Calculated properties

TaNb5Ir2 (I4/mmm)
functional: DFT-LDA
volume: 16 Å³/atom